Compound  Functional  Nearest-neighbour distance to Zn at the foot of the step [Å]  q_B at the foot of the step [e]  Hirshfeld spin moment, absolute value, at the step's foot [μB]
isolated Au adatom on Zn(0001) at an A step (square microfacet)  r²SCAN+rVV10  2.53  -0.61  0.00